Relaxed structures from a DFT study of Pt on Ti's site in TiO2 (P42/mnm)

They can include metastable forms, forms that only their symmetry keeps from distorting, and reference structures, such as a clean host or a free molecule. Many lattices were held, and may come from another functional. Learned potentials proposed many of the starting structures, and made any amorphous part.

A supercell with the defect (96 O, 1 Pt and 47 Ti atoms, charge +1, net moment 1 μB), relaxed in HSE06:
144
Lattice="0 9.1924 8.8595 9.1924 0 -8.8595 0 9.1924 -8.8595" pbc="T T T"
O 7.789 7.78 -14.763
O 5.494 8.296 -13.291
O 8.293 10.085 -13.285
Ti 6.911 11.501 -13.283
O 7.785 7.786 -11.811
Ti 9.138 9.128 -11.819
Ti 4.613 9.243 -11.813
O 5.999 10.597 -11.814
O 7.781 12.379 -11.814
O 8.291 5.485 -10.339
Ti 6.868 6.824 -10.337
O 5.488 8.294 -10.333
O 3.705 10.087 -10.344
O 8.298 10.083 -10.336
Ti 6.91 11.552 -10.349
O 5.489 12.897 -10.337
O 8.3 14.683 -10.341
O 7.784 3.188 -8.861
O 5.996 5.998 -8.858
O 3.183 7.793 -8.859
O 7.79 7.785 -8.858
Ti 4.641 9.143 -8.855
Ti 9.183 9.204 -8.909
O 1.405 10.576 -8.852
O 5.999 10.593 -8.854
O 3.179 12.365 -8.86
O 7.787 12.383 -8.862
Ti 4.529 4.641 -8.836
O 7.813 16.984 -8.848
Ti 6.864 2.241 -7.407
O 5.48 3.713 -7.381
O 3.696 5.495 -7.376
O 8.294 5.49 -7.379
Ti 2.237 6.842 -7.397
Ti 6.95 6.905 -7.404
O 0.888 8.3 -7.373
O 5.486 8.293 -7.383
O 3.707 10.088 -7.375
O 8.299 10.086 -7.395
Ti 6.83 11.441 -7.382
Ti 2.36 11.533 -7.4
O 5.496 12.89 -7.387
O 8.292 14.675 -7.377
O 8.278 0.91 -7.341
Ti 6.952 16.115 -7.349
O 5.992 1.408 -5.903
O 3.186 3.191 -5.9
O 7.783 3.197 -5.897
Ti 4.673 4.589 -5.912
Ti 9.121 4.585 -5.904
O 1.4 6.008 -5.905
O 5.998 6 -5.895
O 3.183 7.794 -5.899
O 7.79 7.792 -5.911
Ti 0.047 9.229 -5.856
Ti 4.531 9.191 -5.911
O 1.405 10.589 -5.894
O 6.006 10.593 -5.904
O 3.195 12.384 -5.906
O 7.79 12.377 -5.898
Ti 4.658 13.743 -5.914
Ti 9.121 13.773 -5.91
O 6 15.189 -5.905
Ti 6.85 6.948 -4.453
Ti 2.376 16.065 -4.459
O 0.897 3.7 -4.428
O 5.488 3.702 -4.426
O 3.7 5.491 -4.421
O 8.308 5.498 -4.429
Ti 2.343 6.865 -4.448
O 0.886 8.301 -4.422
O 5.493 8.297 -4.427
O 3.71 10.09 -4.423
O 8.307 10.075 -4.44
Ti 6.96 11.442 -4.414
Ti 2.242 11.513 -4.434
O 0.896 12.891 -4.431
O 5.487 12.892 -4.424
O 3.708 14.676 -4.436
O 8.294 14.673 -4.424
Ti 6.83 16.106 -4.43
O 3.192 3.186 -2.954
Ti 4.565 4.571 -2.953
Ti 0.02 4.654 -2.955
O 6.009 6.002 -2.954
O 1.406 10.6 -2.953
O 3.192 12.391 -2.951
Ti 4.538 13.753 -2.981
Ti 0.05 13.874 -2.959
O 1.411 15.191 -2.96
O 5.993 15.191 -2.952
O 3.197 16.976 -2.961
O 1.403 5.999 -2.95
O 3.191 7.787 -2.95
O 7.79 7.811 -2.942
Ti 4.604 9.245 -2.949
O 6.017 10.588 -2.938
O 7.795 12.364 -2.94
Ti 2.325 2.265 -1.503
O 0.896 3.7 -1.472
O 3.704 5.49 -1.477
Ti 6.905 6.849 -1.525
Ti 2.321 6.934 -1.49
O 0.893 8.295 -1.479
O 5.494 8.297 -1.471
O 3.703 10.09 -1.481
O 8.309 10.078 -1.453
Ti 2.274 11.431 -1.493
Ti 6.814 11.627 -1.468
O 0.896 12.894 -1.473
O 5.476 12.911 -1.475
O 3.697 14.688 -1.475
Ti 2.339 16.132 -1.472
O 0.908 17.482 -1.525
Ti 0.051 4.545 -0.006
Ti 4.631 4.682 -0.008
O 1.404 5.995 -0.001
O 6.01 6.007 -0.005
O 3.195 7.785 -0.009
Ti 4.617 9.112 -0.002
Pt 9.187 9.204 -0.013
O 1.406 10.593 -0.002
O 6.003 10.6 -0.005
O 3.195 12.39 0.004
Ti 0.015 13.72 -0.004
O 1.399 15.201 0.002
O 0.892 3.7 1.478
O 3.71 5.483 1.469
Ti 2.268 6.824 1.479
O 0.896 8.296 1.467
O 5.491 8.298 1.475
O 3.7 10.088 1.479
Ti 2.347 11.51 1.458
O 0.894 12.893 1.474
O 1.418 5.995 2.948
O 3.201 7.779 2.95
Ti 0.024 9.206 2.854
Ti 4.563 9.223 2.95
O 1.399 10.594 2.953
O 0.912 8.281 4.397
O 3.696 10.082 4.432
Ti 2.249 11.526 4.391
Ti 0.079 9.114 5.779
O 1.378 10.593 5.918
